Computed values

DFT-HSE06 gives FeSi-type PdGa (relaxed using the r2SCAN functional) a mean Fermi velocity v_F of 8.46 ×10⁵ m/s.

ωB97M-V//ωB97X-D3(BJ) predicts that the dissociation of CF₃CHF⁻ into CF₃CF⁻ and H in the gas phase (parent molecule: 1,2,2,2-tetrafluoroethyl radical) (remark: not checked against measurements) has a dissociation energy (T = 0 K) of 3.76 eV.

transition-state theory on rev-vdW-DF2//r2SCAN+rVV10 predicts that the reaction Mo(MeCp)(CO)2(NO) → Mo(MeCp)(CO)(NO)* + CO* (Mo(MeCp)(CO)2(NO) = dicarbonyl(methylcyclopentadienyl)(nitrosyl)molybdenum) on clean Pt(111) (1.07 nm² slab cell, gas phase at 10 Pa) (remark: this method missed its lab check on sticking probabilities; a lower path may exist; its electronic state is in doubt; with estimated vibrations) has an Arrhenius parameter E_a for the rate constant from the adsorbed state at 250 °C of 0.23 eV, a log10 of the first-order rate constant for reaction of the adsorbed species, in s⁻¹, at 250 °C of 10.7, a log10 of the back-reaction rate constant in s⁻¹ at 250 °C of 1.6 and a log10 of the reaction probability at 250 °C of 0.0.

LC-ωPBE-D3(BJ)/SMD//B3LYP-D4 predicts that the aqueous cleavage of the Hf-O bond of Hf(OH)3-OTi(OH)3 (a cluster model of doped or mixed HfO2) by HF with H3O⁺ (extra explicit H2O: 3, etchant: 1 mol/L, preassociated, pathway: metal binds incoming ligand first) (remark: this method missed its lab check; rough, as its top isn't a saddle; the metal has fewer neighbors than in many solids, so may react far more easily than its film; the metal may hold too few waters; ωB97M-V's barriers on metals are below measured ones; forms with a further bridge, which can be much lower, were left out) has a Gibbs free energy of activation ΔG‡ at 25 °C for the greatest climb from the reactants or any previously reached minimum of 67.9 kJ/mol and a log10(k_Eyring/s⁻¹) per bond at 25 °C with 1 mol/L pre-associated etchant of 0.9.